Crystal & Symmetry & Case & Theory & Remark & Result \\
\hline
CuF₆LiNa & P3̄1c, #163 & - & r2SCAN & - & spin polarisation near the Fermi level 98.04 %; largest spin moment on one atom 0.591 μB \\
FeIn₅Yb & P4/mmm, #123 & - & r2SCAN & not the ground state; 4f moments left out & spin polarisation near the Fermi level -29.80 %; largest spin moment on one atom 2.552 μB \\
Co₃Ni₂Ru₅ & Amm2, #38 & 30% unlike-species pairs, Amm2 ordering & PBEsol & - & spin polarisation near the Fermi level -20.36 %; largest spin moment on one atom 1.531 μB \\
LuMnOTe2 & C2/m & - & PBEsol & doubtful & spin polarisation near the Fermi level 8.53 % \\